MgYZr (space group #59); r2SCAN; interband ε2 (0.5 eV): 50; interband ε2 (0.75 eV): 51; interband ε2 (1 eV): 51; interband ε2 (1.25 eV): 47; interband ε2 (1.5 eV): 35; interband ε2 (2 eV): 23
CsLiHfSe3 (space group P21/m); r²SCAN+rVV10; computed least direct gap with spin-orbit coupling: 1.37 eV
Cd3O2 (space group #9); r²SCAN with spin–orbit coupling; valence spin splitting: 3 meV; conduction spin splitting: 13 meV
C3Cr2Nb2 (space group #12); r2SCAN; shear modulus: 152 GPa; Young's modulus: 374 GPa; Poisson ratio: 0.23; density: 6.95 g/cm³; hydrostatic bulk modulus: 227 GPa; universal anisotropy index: 0.27
Mg3AgAu4 (space group P4/mmm); r2SCAN (remark: metallic, and in good metals electrons carry most of the heat); bulk over shear modulus: 4.28; longitudinal sound speed: 3.36 km/s; transverse sound speed: 1.42 km/s; mean sound speed: 1.61 km/s; Debye temperature: 184 K; minimum lattice thermal conductivity: 0.51 W/(m K)
Th7Ni3 (space group P63mc); r2SCAN; reflectance (450 nm): 67 %; reflectance (550 nm): 71 %; reflectance (633 nm): 73 %; reflectance (650 nm): 73 %
LaRhAs (space group P63/mmc); r2SCAN; colour CIELAB (L*): 72; colour CIELAB (a*): 1; colour CIELAB (b*): 3; colour CIELAB (C*): 4
Ca2IrZn3Ga4 (space group P-4m2); r2SCAN; electrons per atom (filled shells, Ir 5d): 8.2; band centre from the Fermi level (filled shells, Ir 5d): -2.63 eV; electrons per atom (filled shells, Zn 3d): 9.9; band centre from the Fermi level (filled shells, Zn 3d): -7.73 eV; electrons per atom (filled shells, Ga 4s): 1.4; band centre from the Fermi level (filled shells, Ga 4s): -6.66 eV